First-principles data

At the r2SCAN on HSE06 geometries level, Be on Al's site next to Ge on Al's site in wurtzite AlN (P63mc) (charge -1, spin 1/2, about Cs symmetry, nucleus: Ge with 4 N at 1.95 to 2.00 Å, part of the defect and with the most spin) (remark: this charge is never the stable one; the isotropic part lacks core polarization) shows an isotropic component of the germanium-73 hyperfine tensor of -492 MHz and a ⁷³Ge axial hyperfine parameter b (defined by A∥ = a + 2b) of -8.54 MHz. According to HISS, a single added water, H₂O or 2OH, in amorphous In–Ga–O (In:Ga = 1:5 at.) (at a site beside a void where it rests at charge 0 as two hydroxyls, with O bonded to Ga at 1.94 Å, In at 2.18 Å, In at 2.62 Å, and O bonded to Ga at 2.06 Å, In at 2.15 Å, Fermi level at the conduction band minimum, against water vapour) (remark: a learned potential made the glass; not checked against measurements, and a related check on crystals missed; without dispersion; one site in one model; includes a lasting rearrangement of the glass) has a defect formation energy, q = 0 of -0.69 eV. At the r2SCAN on r2SCAN+rVV10 geometries level, the reaction Si-O + HCl → Si-Cl + H-O of one molecule with one Si-O bond in HfSiO4 (amorphous) (single typical site, bond length 1.65 Å, target Si coordination: 4 O, leaving O coordination: 1 Si and 2 Hf, angles to the bond at O: 125°, 137°) (remark: not checked against measurements; a learned potential made the glass; the search is unsure in glasses with a metal) shows a pre-reactive complex energy relative to the separated reactants (free molecule and empty glass) of 1.34 eV. According to r2SCAN meta-GGA, an Y dopant on a Zr site complexed with a C dopant on an O site in ordered Hf0.5Zr0.5O2 (Pc) (polar orthorhombic phase, Hf and Zr in alternate (001) planes, charge +2, at a 4-fold site of O, C1 symmetry, local vibrational mode: the 2nd highest of 2, an asymmetric O-C-O stretch) (remark: its lab check passed, but had no case like this) has a harmonic vibrational frequency of 990 cm^-1 and a harmonic frequency with ¹³C substituted for ¹²C at the defect C atom of 965 cm^-1.